Computed values

WC gives T2-V5B2Si a density of states within about 0.4 eV of the Fermi level of 0.476 states/eV per atom.